Calculations on the Hf_{Al}–Si_{Al} complex in 2H-AlN (charge -1, spin 1/2, about Cs symmetry, nucleus: Hf with 5 N at 2.00 to 2.93 Å and 1 Si at 2.58 Å, part of the defect and with the most spin) with r2SCAN on HSE06 geometries (remark: hardly checked against measurements for such a metal; the orbital term is left out, and may be large; the isotropic part lacks core polarization) yield a ¹⁷⁷Hf isotropic hyperfine parameter a_iso of -7.46 MHz and a ¹⁷⁷Hf dipolar HFC A_dip (A∥ = A_iso + 2A_dip) of -7.49 MHz.

With r2SCAN with semicore states, we obtain for an O atom (bonded to 2 Ga and 1 Zn at 1.84 to 1.95 Å) (the lower in coupling of 2 such) in amorphous In-Ga-Zn oxide (In:Ga:Zn = 1:3:6) (defect-free, quenched sample 8) (remark: such values missed their lab check; a learned potential made the glass) a ¹⁷O quadrupole coupling constant (C_Q) of 4.06 MHz.

Calculations on a Pca2_1 HfO2 (101) slab in vacuum (8 cation layers) (polar axis c, with 1 × (O replaced by 2 Cl) on each face per 36 Å² cell) with PBEsol on r2SCAN+rVV10 geometries (remark: not checked against measurements; includes the effect of the field from its faces' net charge; it may have no barrier to the lower form; only metastable) yield a surface excess energy per unit area, averaged over the top and bottom surfaces and referenced to the crystal and free HCl and H2O at 0 K of 0.866 J/m^2 and an excess energy over the bulk monoclinic (P21/c) polymorph and free HCl and H2O molecules at 0 K of 305.8 meV per cation.

With r2SCAN+rVV10, we obtain for the band of the bend of OH bonded to Si (the higher in wavenumber of 2 such; one mode per cell) at the reacting site after the step O-Hf(C5H5)(OH)2* + H2O → O-Hf(OH)3* + CpH (earlier: HfCp(NMe2)3 binds at O-H and loses NMe2 as HNMe2, then H2O replaces the grafted group's NMe2 with OH, releasing HNMe2 (twice)) on α-cristobalite SiO2(101) with 4.9 single silanols per nm² (1.6 nm² cell) (remark: not checked against measurements; the product may have lower forms) an absolute IR intensity A per cell (E-field perpendicular to the surface) of 39 km/mol.

Calculations on the Ga_{Al}–Zr_{Al} complex in sapphire (Al2O3) (charge 0, spin 1/2, about C1 symmetry, nucleus: Zr with 6 O at 2.00 to 2.19 Å, part of the defect and with the most spin) with DD-PBE0 on HSE06 geometries (remark: hardly checked against measurements for such a metal; this charge is never the stable one; the orbital term is left out, and may be large; the isotropic part lacks core polarization) yield an anisotropic component (A∥ − A_iso)/2 of the ⁹¹Zr hyperfine tensor of 27.4 MHz.

Calculations on the band of the skeletal bend at CH bonded to two C and Hf (mixed with the bend of CH bonded to two C and Hf; skeletal bend at Hf bonded to five C, two N and two Si; the higher in wavenumber of 2 such; one mode per cell) at the reacting site after the step HfCp(NMe2)3 → Hf(C5H5)(NMe2)2* + NMe2* on bare Si(100), with buckled dimers (p(2×2)) (1.2 nm² cell) with r2SCAN+rVV10 (remark: the product may have lower forms) yield a band position (harmonic approximation) of 860 cm^-1.

With r2SCAN ΔSCF on r2SCAN+rVV10 geometries, we obtain for a C atom (in C8H8O2Ru; bonded to H, 2 C and Ru; C-C 1.42 to 1.43 Å, C-Ru 2.16 Å; one of 2 alike) of the adsorbed product of the step Ru(chd)(CO)3 → Ru(chd)(CO)2* + CO (chd = 1,3-cyclohexadiene) on β-Si3N4(0001) termination carrying 6.0 NH2 + 6.0 NH per nm² (coverage 0.67 per nm²) (remark: not checked against measurements; the product may have lower forms) a core-level C 1s binding-energy shift (relative to C bonded to H, 2 C and Ru in gaseous Ru(chd)(CO)3, C-C 1.43 to 1.51 Å, C-Ru 2.22 Å) of -1.20 eV, an initial-state part of the C 1s shift (relative to C bonded to H, 2 C and Ru in gaseous Ru(chd)(CO)3, C-C 1.43 to 1.51 Å, C-Ru 2.22 Å) of -0.69 eV and a final-state (screening) part of the C 1s shift (relative to C bonded to H, 2 C and Ru in gaseous Ru(chd)(CO)3, C-C 1.43 to 1.51 Å, C-Ru 2.22 Å) of -0.51 eV.

With rev-vdW-DF2, we obtain for N2O on Rh(111) at an initial Cp coverage of 1.9 nm⁻² (1.57 nm² cell) a shortest N-Rh distance (adsorbate N, surface Rh) of 1.99 angstrom, a shortest O-Rh distance (adsorbate O, surface Rh) of 2.07 angstrom, a N-N bond length of the adsorbed species of 1.21 angstrom and a r(N–O) within the adsorbate of 1.35 angstrom.

With RPBE on rescaled rev-vdW-DF2 geometries, we obtain for inward diffusion of O at the Si-terminated C49-TiSi2(021) surface (axes a < c < b, the most weakly bound atom of an adsorbed layer of 4.9 O atoms/nm² (4 per cell), with the others left on the surface, from its most stable site up to 2.37 Å deep to that 2.37 to 4.73 Å deep) (remark: not checked against measurements; the real surface would probably be partly covered by its own adatoms) an effective barrier for the overall process, ZPE not included of 1.77 eV.

Calculations on the reaction Si2H6* → 2 SiH3* on Si-terminated tetragonal WSi2(112) precovered with 12.9 O per nm² (1.24 nm² cell) with r2SCAN+rVV10//rev-vdW-DF2 (remark: not checked against measurements; the surface itself rearranges; may include a further rebuilding of the surface) yield an energy change of the surface reaction, each species adsorbed on its own of 0.16 eV.

Calculations on the H2O* → OH* + H* step on the (211) facet of Ir precovered with 1.6 hfac per nm² (1.82 nm² cell, hfac: hexafluoroacetylacetonate) with RPBE//rev-vdW-DF2 (remark: any barrier to entering the layer is left out) yield a transition-state energy referenced to the vapour-phase reactant of 0.41 eV.

With r2SCAN+rVV10, we obtain for a Pca2_1 ZrO2 (010) slab in vacuum (6 cation layers) (polar axis c, 2×1 cell, bare, doped with 2 N for O and 1 O vacancy per 54 Å² cell, dopants in the outermost cation layer) (remark: not checked against measurements) a nitrogen doping energy ΔE for film + NH3 → doped film + H2O of 2.607 eV per N and an E_vac offset change vs. undoped film (dopant-side face − far face) of -1.05 eV.

With r2SCAN on r2SCAN+rVV10 geometries, we obtain for an O atom (in O2; bonded to O, and to Ge of the surface; one of 2 alike) of reacted O2 (inserted into a surface Ge-Ge bond) on dimerized Ge(100) (2×1) fully covered by OH/H pairs, one per dimer, with the OH groups in line along one side of the row (coverage 0.78 per nm²) (remark: other products may be lower) a Bader atomic charge q(O) in the electronic ground state of -0.62 e and a max–min spread in initial-state O 1s chemical shifts among like atoms of 0.11 eV.